We ran transition-state theory on optB88-vdW//r2SCAN+rVV10 on the reaction [C11H19O2]* + MoCl5 → Cl* + [C11H19O2]MoCl4* at a full inhibitor layer of 2,2,6,6-tetramethyl-3,5-heptanedione (enol) (bound by Hthd + OH* → C11H19O2* + H2O; 1.4 per nm²), less one molecule per cell, on amorphous SiO$_{2}$ film surface with an areal OH density of 4.1/nm² (1.45 nm² supercell, gas pressure 10 Pa) (remark: not checked against measurements; from a constrained structure, not a true saddle; one patch of a glass that a learned potential made; the slab has a lower form; with estimated vibrations) and found that its log10 of the first-order rate constant for reaction of the adsorbed species, in s⁻¹, at 400 °C is -17.6.

We ran transition-state theory on optB88-vdW//r2SCAN+rVV10 on the reaction N-H* + Ru(EtCp)2 → N-Ru(EtCp)* + EtCpH (Ru(EtCp)2 = bis(ethylcyclopentadienyl)ruthenium) at a full inhibitor layer of butyltrihydroxysilane (bound by Si(nBu)(OH)3 + NH2* → SiC4H11O3* + NH3; 3.4 per nm²), less one molecule per cell, on amorphous Si3N4 with 4.3 NH2 and 4.3 NH per nm² (1.16 nm² cell, gas at 10 Pa) (remark: not checked against measurements; an unconfirmed saddle; its edge-sharing tetrahedra may be unusually reactive; one patch of a glass that a learned potential made; the reference layer relaxed to a lower form; the slab has a lower form; with estimated vibrations) and found that its log10 of the first-order rate constant for reaction of the adsorbed species, in s⁻¹, at 250 °C is -20.3.

We ran transition-state theory on rev-vdW-DF2//r2SCAN+rVV10 on the reaction [C2H5O]* + HfCp(NMe2)3 → NMe2* + [C2H5O]Hf(C5H5)(NMe2)2 (HfCp(NMe2)3 = (cyclopentadienyl)tris(dimethylamido)hafnium) at a full inhibitor layer of ethanol (bound by EtOH → C2H5O* + ½ H2; 6.7 per nm²), less one molecule per cell, on clean W(110) (1.48 nm² supercell, gas pressure 10 Pa) (remark: not checked against measurements; a structure isn't fully relaxed; from a constrained structure, not a true saddle; its electronic state is in doubt; the reference layer relaxed to a lower form; with estimated vibrations) and found that its log10 of the first-order rate constant for reaction of the adsorbed species, in s⁻¹, at 250 °C is -31.1.

When the reaction Ru(PhEt)(Et-chd) → Ru(PhEt)* + Et-chd* (Ru(PhEt)(Et-chd) = (1-ethyl-1,4-cyclohexadiene)(ethylbenzene)ruthenium) at a full inhibitor layer of acetic acid (bound by AcOH → C2H3O2* + ½ H2; 7.6 per nm²), less one molecule per cell, on clean Ru(0001) (1.57 nm² supercell, gas pressure 10 Pa) is calculated with transition-state theory on rev-vdW-DF2//r2SCAN+rVV10 (remark: not checked against measurements; a surface atom is drawn up, over an unknown barrier; from a constrained structure, not a true saddle; its electronic state is in doubt; with estimated vibrations), the log10 of the first-order rate constant for reaction of the adsorbed species, in s⁻¹, at 250 °C is -59.4.

We ran transition-state theory on optB88-vdW//r2SCAN+rVV10 on the reaction O-H* + MoO2Cl2 → O-MoO2Cl* + HCl at a full inhibitor layer of ethanethiol (bound by EtSH + OH* → C2H5S* + H2O; 4.5 per nm²) on amorphous Al$_{2}$O$_{3}$ film surface with an areal OH density of 7.2/nm² (1.11 nm² supercell, gas pressure 10 Pa) (remark: not checked against measurements; an unconfirmed saddle; one patch of a glass that a learned potential made; the slab has a lower form; with estimated vibrations) and found that its log10 of the first-order rate constant for reaction of the adsorbed species, in s⁻¹, at 400 °C is 2.1.

We ran transition-state theory on optB88-vdW//r2SCAN+rVV10 on the reaction [C4H9S]* + Hf(OtBu)4 → OtBu* + [C4H9S]Hf(OtBu)3* (Hf(OtBu)4 = tetrakis(tert-butoxo)hafnium) at a full inhibitor layer of butanethiol (bound by BuSH → C4H9S* + ½ H2; 6.1 per nm²), less one molecule per cell, on clean Cu(111) (1.48 nm² supercell, gas pressure 10 Pa) (remark: not checked against measurements; a higher saddle may lie on the way; a surface atom is drawn up, over an unknown barrier; an inhibitor lifts off the surface, over an unknown barrier; an unconfirmed saddle; with estimated vibrations) and found that its log10 of the first-order rate constant for reaction of the adsorbed species, in s⁻¹, at 250 °C is -9.6.

When the reaction SiMe3(NHSiMe3) → SiMe3* + NHSiMe3* (SiMe3(NHSiMe3) = hexamethyldisilazane) on amorphous HfO$_{2}$ film surface with an areal OH density of 6.7/nm² (1.19 nm² supercell, gas pressure 10 Pa) is calculated with transition-state theory on rev-vdW-DF2//r2SCAN+rVV10 (remark: this method missed its lab check on sticking probabilities; one patch of a glass that a learned potential made; with estimated vibrations), the log10 of the first-order rate constant for reaction of the adsorbed species, in s⁻¹, at 250 °C is -1.8.